{"compound": "ZnBe2Te3", "space_group": "#9", "method": "Boltzmann equation in r²SCAN", "share of the lattice thermal conductivity that is tunnelling between modes at 300 K by the Boltzmann equation in r2SCAN [%]": 0.58, "ratio of the best direction's lattice thermal conductivity to the worst's at 300 K by the Boltzmann equation in r2SCAN": 1.16, "lattice thermal conductivity in its worst direction at 300 K by the Boltzmann equation in r2SCAN [W/(m K)]": 16.06, "mean width of the phonons, as a share of their frequency, at 300 K by the Boltzmann equation in r2SCAN [%]": 0.53, "mean lattice thermal conductivity at 300 K by the Boltzmann equation in r2SCAN [W/(m K)]": 17.47}
{"compound": "BiSbTe3", "space_group": "R3m", "method": "Boltzmann equation in r²SCAN+rVV10", "share of the lattice thermal conductivity that is tunnelling between modes at 300 K by the Boltzmann equation in r2SCAN [%]": 7.57, "ratio of the best direction's lattice thermal conductivity to the worst's at 300 K by the Boltzmann equation in r2SCAN": 2.96, "lattice thermal conductivity in its worst direction at 300 K by the Boltzmann equation in r2SCAN [W/(m K)]": 0.62, "mean width of the phonons, as a share of their frequency, at 300 K by the Boltzmann equation in r2SCAN [%]": 2.78, "mean lattice thermal conductivity in r2SCAN with dispersion forces at 300 K [W/(m K)]": 1.44, "measured": "BiSbTe3 (R-3m): thermal conductivity 1 W/(m K) (lattice part, p-type)"}
{"compound": "ordered Na0.5Li0.5GaSi2O6", "space_group": "#5", "method": "Boltzmann equation in r²SCAN", "share of the lattice thermal conductivity that is tunnelling between modes at 300 K by the Boltzmann equation in r2SCAN [%]": 16.89, "ratio of the best direction's lattice thermal conductivity to the worst's at 300 K by the Boltzmann equation in r2SCAN": 1.67, "lattice thermal conductivity in r2SCAN at 300 K in the worst direction [W/(m K)]": 3.18, "mean width of the phonons, as a share of their frequency, at 300 K by the Boltzmann equation in r2SCAN [%]": 3.06, "mean lattice thermal conductivity at 300 K by the Boltzmann equation in r2SCAN [W/(m K)]": 4.01}
{"compound": "AgCd2AlTe4", "space_group": "#121", "method": "Boltzmann equation in r²SCAN+rVV10", "share of the lattice thermal conductivity that is tunnelling between modes at 300 K by the Boltzmann equation in r2SCAN [%]": 4.00, "ratio of the lattice thermal conductivity in r2SCAN with dispersion forces at 300 K in the best direction to that in the worst": 1, "lattice thermal conductivity in r2SCAN with dispersion forces at 300 K in the worst direction [W/(m K)]": 2.11, "mean width of the phonons, as a share of their frequency, in r2SCAN with dispersion forces at 300 K [%]": 2.7, "mean lattice thermal conductivity at 300 K by the Boltzmann equation in r2SCAN [W/(m K)]": 2.11}